PtO2(NO2)(NO3) (space group P21/c) by r2SCAN+rVV10 => chain–chain binding energy E_bind 279 meV/Å
Cl7 I2 Sb1 (space group P-1) by optB86b-vdW => chain–chain binding energy E_bind 107 meV/Å, energy of the isolated chain relative to the most stable bulk phase 152 meV/Å